r2SCAN+rVV10 gives C12H30I4N2 in C2/m a distance to the next valence band of 0.00 eV.